Calculated properties

When La3BC2Br2 (Pnma) is calculated with DFT (r2SCAN), the absorptive part ε<sub>2</sub> of the interband dielectric function averaged from 800 to 2500 nm is 15. We ran r²SCAN+rVV10 on CdK<sub>2</sub>I<sub>2</sub>F<sub>2</sub> (I4/mmm) and found that its electron mass m* in the basal (ab) plane is 0.54 m_e and its electron effective mass along [001] is 0.33 m_e.